Formula  System  Method  Remark  Result
amorphous Al2O3 surface bearing 7.2 OH groups per nm²  reaction [C2H3O2]* + MoCp2H2 → H* + [C2H3O2]MoH(C5H5)2* (MoCp2H2 = bis(cyclopentadienyl)dihydridomolybdenum) at a full inhibitor layer of acetic acid (bound by AcOH + OH* → C2H3O2* + H2O; 5.4 per nm²), less one molecule per cell,, 1.11 nm² cell  optB88-vdW//r²SCAN+rVV10  not checked against measurements; from a constrained structure, not a true saddle; one patch of a glass that a learned potential made; the reference layer relaxed to a lower form; the slab has a lower form  TS energy relative to separated reactants 1.06 eV; activation barrier from the adsorbed state 2.04 eV
fluorinated anatase TiO2(101), with 5.2 terminal F and 5.2 bridging F per nm²  etch step *TiF2 + HCl(g) → *TiF2-Cl + H (on 1 F) (HCl splitting its H-Cl bond), 1.16 nm² cell  RPBE//r²SCAN+rVV10  not checked against measurements  pre-reaction adsorption energy (negative = favorable) 0.07 eV; energy of the same dissociation (from the separated reactants to its lowest product found, which may be bonded otherwise than in the equation) 1.46 eV
bare Si(100) in the p(2×2) buckled-dimer reconstruction  surface Si atom (bonded to 3 Si, and to Al of the adsorbate; 0.2 Å below the adsorbate-free surface's top heavy atom) beside intact adsorbed AlEt3, coverage 0.85 per nm²  r²SCAN+rVV10  at best metastable, as a reacted form is lower  bond distance R(Si–Si) 2.36 Å; silicon–aluminum bond distance to the adsorbate 2.56 Å
the second transition state in the aqueous cleavage of the Si-N bond of SiH(OH)2-NHSiH3 (a cluster model of silicon nitride) by H3PO4  3 further explicit waters, etchant at 1 mol/L, associative path; at this point: Si-N breaks  ωB97M-V/SMD//B3LYP-D4  -  Wiberg bond index of the Si–N bond to the leaving group 0.18; partial charge on the central Si from IAO population analysis 1.64 e; leaving-nitrogen IAO charge -0.99 e